Computed values

Task: estimate the harmonic transition-state theory on RPBE//rev-vdW-DF2 result for the surface reaction MoCl4_ads → MoCl3_ads + Cl_ads on Mo(110) with 3.6 × 10¹⁴ cm⁻² of preadsorbed C2H5 (slab cell with a surface area of 1.12 nm²) (remark: may be too fast, as any rise to the separated fragments isn't counted; further bonds break past the saddle).
Answer: log10 of the reactive sticking probability at 300 °C, assuming no blocking by the layer 0.0

Q: What does harmonic transition-state theory on optB88-vdW//rev-vdW-DF2 give for the reaction Ru(cymene)(chd)* → Ru(cyclo[CH2CHCHCHCHCH])(cymene)* + H* on Ru(0001) precovered with 5.7 NH per nm² (1.59 nm² cell, chd: 1,3-cyclohexadiene, cymene: p-cymene) (remark: the same calculation in rev-vdW-DF2 missed its lab check on clean surfaces' barriers; any barrier to entering the layer is left out; may be too fast, as any rise to the separated fragments isn't counted)?
A: The log10 of the reactive sticking probability at 300 °C, assuming no blocking by the layer is -1.6.

Q: What does harmonic transition-state theory on optB88-vdW//rev-vdW-DF2 give for SiH4* dissociation into SiH3* + H* on the Rh(111) surface at an acac coverage of 1.3 nm⁻² (1.57 nm² cell, acac: acetylacetonate) (remark: the same calculation in rev-vdW-DF2 missed its lab check on clean surfaces' barriers; the path may rise further; only an estimate, as no saddle converged; further bonds break past the saddle)?
A: The log10 of the reactive sticking probability at 300 °C, assuming no blocking by the layer is -0.3.